We ran vdW-DF2 on CoNi3Si8 (space group Pmmm) and found that its density of states within about 0.4 eV of the Fermi level is 0.213 states/eV per atom.
We ran DFT (PBEsol) on orthorhombic Zn5Pt5Li2 (space group Cmm2, orthorhombic) (-1.5% biaxial strain in the (001) plane, other dimensions held) and found that its density of states within about 0.4 eV of the Fermi level is 0.342 states/eV per atom, its energy relative to the unstrained cell is 6.524 meV/atom and its mean in-plane stress, positive in tension is -4.300 GPa.
When Hf2ZrCN2 (space group C2) is calculated with r2SCAN+rVV10, the density of states within about 0.4 eV of the Fermi level is 0.254 states/eV per atom.
When Hf2TaNbC4 (space group Imma) (Imma order with 62% unlike pairs) is calculated with DFT (PBEsol), the density of states within about 0.4 eV of the Fermi level is 0.280 states/eV per atom and the energy relative to the P2/m order is 11.50 meV/atom.